amorphous SiO2 with 4.1 OH per nm², reaction O-H* + HfCp(NMe2)3 → O-Hf(C5H5)(NMe2)2* + HNMe2 (HfCp(NMe2)3 = (cyclopentadienyl)tris(dimethylamido)hafnium) at a full inhibitor layer of butyl(dimethylamino)dimethylsilane (bound by SiMe2(nBu)(NMe2) + H* → SiC6H15* + C2H7N; 2.1 per nm²), 1.45 nm² cell, gas at 10 Pa | transition-state theory on optB88-vdW//r2SCAN+rVV10 (remark: not checked against measurements; an unconfirmed saddle; one patch of a glass that a learned potential made; the slab has a lower form; with estimated vibrations) | Arrhenius activation energy Ea with the adsorbed state as initial state, T = 250 °C 0.98 eV | log10 k_fwd (k_fwd in s⁻¹, adsorbed reactant) at 250 °C 1.5 | decadic logarithm of the reaction probability per incident molecule at 250 °C -8.1
non-crystalline Si3N4 with 4.3 surface NH2 and 4.3 surface NH per square nanometer, reaction N-H* + HfI4 → N-HfI3* + HI, 1.16 nm² supercell, gas pressure 10 Pa | transition-state theory on optB88-vdW//r2SCAN+rVV10 (remark: r2SCAN+rVV10 missed its lab check on sticking probabilities; includes a surface proton's move; its edge-sharing tetrahedra may be unusually reactive; one patch of a glass that a learned potential made; the slab has a lower form) | Arrhenius activation energy Ea with the adsorbed state as initial state, T = 250 °C 0.93 eV | log10 k_fwd (k_fwd in s⁻¹, adsorbed reactant) at 250 °C 2.8